rev-vdW-DF2 with HSE06 band edges run on zircon-type HfSiO4, Cd(Hf) defect, Δμi = 0 for all elements, relative to the elemental phases (remark: not checked against measurements) finished: defect formation energy with EF halfway between the VBM and CBM = 7.85 eV, energetically most favorable charge state, Fermi level halfway between VBM and CBM = -2 e
r²SCAN+rVV10//rev-vdW-DF2 run on surface reaction CH3OH_ads → CH3O_ads + H_ads on Mo(110) with 3.6 × 10¹⁴ cm⁻² of preadsorbed PF3, 1.12 nm² surface supercell (remark: the same calculation in rev-vdW-DF2 missed its lab check on clean surfaces' barriers) finished: Ea from the adsorbed reactant = 0.51 eV, reverse barrier referenced to the products adsorbed separately = 1.97 eV, coverage-induced shift of the transition-state energy from its clean-surface value, both relative to the gas phase = -0.08 eV